According to HSE06+SOC, electrons as charge carriers in monoclinic BiTeSe in C2/m has a Seebeck coefficient α for a doping density of 1e+18/cm³ at 900 K of -1 μV K⁻¹, a Seebeck coefficient α for a doping density of 1e+19/cm³ at 900 K of -35 μV K⁻¹ and a Seebeck coefficient α for a doping density of 1e+20/cm³ at 900 K of -169 μV K⁻¹.